Calculated properties

We ran r2SCAN+rVV10 and r2SCAN on hexagonal lanthanum chloride (P6₃/m) and found that its electron Fröhlich parameter α_e is 13.4 and its effective longitudinal optical phonon frequency is 31 meV.
When ZnPdScO₄ (C2/c) is calculated with r2SCAN, the mean on-site force constant Φ_ii of Zn is 145 N/m, the mean on-site force constant Φ_ii of Pd is 379 N/m, the mean on-site force constant Φ_ii of Sc is 231 N/m and the mean on-site force constant Φ_ii of O is 190 N/m.
We ran HSE06 with spin–orbit coupling on holes in Ba2ZnF6 (Cmce) (remark: The holes are so heavy that they may hop rather than move in bands, which the calculation assumes) and found that its maximum power factor per unit relaxation time (PF/τ) at 300 K is 18 ×10¹⁰ W/(m K² s), its maximum power factor per unit relaxation time (PF/τ) at 600 K is 26 ×10¹⁰ W/(m K² s) and its maximum power factor per unit relaxation time (PF/τ) at 900 K is 29 ×10¹⁰ W/(m K² s).
We ran r2SCAN+U and HSE06 on BiMgMnO₆ (P1̄) and found that its ε_s is 32.9.
When Y₄TiSi₂O₉F₆ (Cmcm) (at 600 K) is calculated with r2SCAN, the force from third-order IFCs as % of that from second-order IFCs at classical thermal displacements is 20, the 4ph percentage of the scattering rate of heat-carrying modes is 12 and the percentage contribution of tunneling to thermal conductivity is 32.
When n-type carriers in CaMg₂Ga₂N₄ (Cm) is calculated with r2SCAN with spin–orbit coupling, the S (300 K, doping 1e+18 cm⁻³) is -302 uV/K, the S (300 K, doping 1e+19 cm⁻³) is -128 uV/K and the S (300 K, doping 1e+20 cm⁻³) is -34 uV/K.
We ran r2SCAN+U and HSE06 on BiFe2ScO6 (R3) and found that its highest polar longitudinal optical phonon frequency is 659 cm-1.
We ran r2SCAN on NdBi₂O₄Br (P4/mmm) and found that its minimum bismuth–oxygen bond distance d_min is 2.25 Å, its minimum neodymium–oxygen bond distance d_min is 2.46 Å and its minimum bismuth–bromine bond distance d_min is 3.51 Å.
When n-type carriers in MgBeSn₂As₄ (I4̄) is calculated with r2SCAN with spin–orbit coupling (remark: The undoped crystal's own electrons and holes change the coefficient by 10 μV/K or more up to 10¹⁸ per cm³ at 900 K, and the second set's often at heavier doping and lower temperature too. Those values hang on the gap, and on giving electrons and holes the same relaxation time. r2SCAN usually makes a gap too narrow. HSE06 gives these bands a gap of 1.20 eV), the peak relaxation-time-normalized power factor at 300 K with S at least 100 μV K⁻¹ in absolute value is 5.4 ×10¹⁰ W/(m K² s) and the peak relaxation-time-normalized power factor at 600 K with S at least 100 μV K⁻¹ in absolute value is 17 ×10¹⁰ W/(m K² s).
When valence-band holes in Mg₂Nb₂O₇ (P1̄) is calculated with r2SCAN with spin–orbit coupling, the S (900 K, doping 1e+18 cm⁻³) is 813 uV/K, the S (900 K, doping 1e+19 cm⁻³) is 614 uV/K, the S (900 K, doping 1e+20 cm⁻³) is 416 uV/K and the S (900 K, doping 1e+21 cm⁻³) is 219 uV/K.
We ran HSE06 on ZrVO₄F (C2/m) and found that its high-frequency dielectric constant is 3.88, its optical index n is 1.97, its optical birefringence is 0.106, its optical reflectivity at photon energies below E_g is 0.106 and its electronic polarizability α_e is 11.0 Å³ per formula unit.
We ran HSE06 with spin–orbit coupling on holes in Y3In3HfSe8 (R-3m) and found that its maximum power factor per unit relaxation time (PF/τ) at 300 K is 2.4 ×10¹⁰ W/(m K² s), its maximum power factor per unit relaxation time (PF/τ) at 600 K is 6.6 ×10¹⁰ W/(m K² s) and its maximum power factor per unit relaxation time (PF/τ) at 900 K is 12 ×10¹⁰ W/(m K² s).
We ran r2SCAN+U and PBEsol+U on Bi₁₂MnO₂₀ (C2) and found that its highest polar longitudinal optical phonon frequency is 706 cm-1.
When n-type carriers in indium monofluoride (P4/nmm) is calculated with r2SCAN with spin–orbit coupling (remark: The undoped crystal's own electrons and holes change the coefficient by 10 μV/K or more up to 10²⁰ per cm³ at 300 K, up to 10²¹ at 600 K and up to 10²¹ at 900 K, and the second set's often at heavier doping and lower temperature too. Those values hang on the overlap, and on giving electrons and holes the same relaxation time. r2SCAN can close a real gap. HSE06 gives these bands no gap), the S (900 K, doping 1e+18 cm⁻³) is -21 uV/K, the S (900 K, doping 1e+19 cm⁻³) is -21 uV/K, the S (900 K, doping 1e+20 cm⁻³) is -22 uV/K and the S (900 K, doping 1e+21 cm⁻³) is -27 uV/K.
We ran r2SCAN+rVV10 on BaGdCuTe₃ (Cmcm) (at 600 K) and found that its frequency at which the normalised accumulated lattice thermal conductivity reaches 50% is 34 cm-1 and its frequency at which the normalised accumulated lattice thermal conductivity reaches 90% is 90 cm-1.
When Er2O2S (P-3m1) (at 300 K) is calculated with r2SCAN, the frequency below which phonons contribute 50% of κ_L in 100 nm grains is 93 cm-1 and the frequency below which phonons contribute 90% of κ_L in 100 nm grains is 187 cm-1.